a shorted capacitor of wurtzite Ga0.67Sc0.33N (0001) between Al(111) electrodes, 8 cation planes thick, ordered alloy with zigzag chains of the rarer cation, fcc Al strained to fit the film, single domain, at the interface that the polarization points toward
functional: r2SCAN+rVV10
remark: not checked against measurements; an electrode reconstructed; an interface reacted
area-normalised count of contacts from film gallium to electrode aluminum: 7.0 per nm²
minimum distance between Ga in the film and Al in the electrode: 2.60 Å
average length of interfacial contacts between Ga atoms of the film and Al atoms of the electrode: 2.70 Å
area-normalised count of contacts from film scandium to electrode aluminum: 10.6 per nm²
minimum distance between Sc in the film and Al in the electrode: 3.05 Å
average length of interfacial contacts between Sc atoms of the film and Al atoms of the electrode: 3.16 Å